DFT results

Task: estimate the HSE06 result for La2Lu2Ge2O in I4/mmm.
Answer: atomic volume 24 Å³/atom

Task: estimate the HSE06 result for BaAsBS4 in C2/m.
Answer: density 3.205 g/cc, mean nearest-neighbour distance 2.096 angstrom, cell length a 16.07 angstrom, lattice parameter b 6.107 angstrom, lattice parameter c 7.582 angstrom and ∠(a, c) of the conventional cell 102.0 °

Task: estimate the r²SCAN result for Ga5NiTaTi in P4/mmm (lattice fixed to that of TiTaNiAl5).
Answer: total magnetic moment per atom 0.2 μ_B/atom

Q: What does r²SCAN give for AlLu3O6 in Cmc21 (+3.6% equibiaxial strain in (100), other strain components zero)?
A: The E_strained − E_unstrained is 34.90 meV/atom and the average in-plane stress (σxx + σyy)/2 (tensile > 0) is 12.28 GPa.

Task: estimate the vdW-DF result for AlMnLa3S7 in P63 (AFM stacking of FM (0001) layers).
Answer: largest local spin magnetic moment μ_spin 4.093 μ_B

Q: What does HSE06 give for CdSb2 in I4122 (remark: doubtful: it includes the strain energy of another functional's geometry)?
A: The formation energy is -0.1 eV/atom.

Q: What does PET-OMat-S (machine-learned potential) give for Cu2ErLaSi2 in P-3m1?
A: The formation energy is -0.7 eV/atom.

Q: What does GGA-PBEsol give for MoNbB2 in Amm2?
A: The theoretical band gap Eg is 0.0 eV.